DFT results

HSE06 on r2SCAN geometries predicts that the recoil ejection of HfF3 from the surface of fluorinated (001) surface of monoclinic HfO₂, 7.6 bridging F per nm², with 0.9 O per nm² subsequently replaced by 2 F each (whole-group outward normal kick of HfF₃ (shared ligands counted), surface bonds 4 Hf-O + 3 F-Hf, Hf depth 2.30 Å below the highest atom, 1.06 nm² cell at 0 K) (remark: not checked against measurements) has an unrelaxed removal energy of neutral HfF₃ (all atoms fixed) of 15.79 eV.